According to MS0, NiAs-type chromium monotelluride in P63/mmc has a magnetic moment per atom of 2.00 μ_B/atom. In the lab, it shows a saturation moment per atom of 1.15 μB (NiAs type).